α-cristobalite SiO2(101) surface with 4.9 single silanol groups per nm², C atom (in C9H24N3O3Zr; bonded to H, N, C and O) of the adsorbed product of the step O-Zr(NEtMe)3* + O3 → O-Zr(NEtMe)2(NMeCHMe-OOOH)* (earlier: Zr(NEtMe)4 binds at O-H and loses NEtMe as HNEtMe), areal coverage of 0.61 per square nanometer
functional: PBEsol ΔSCF on r2SCAN+rVV10 geometries
remark: its lab check passed, but had no case like this; the product may have lower forms
C 1s BE (vs. E_vac of the adsorbate-free surface, one-point calibration to experiment): 291.92 eV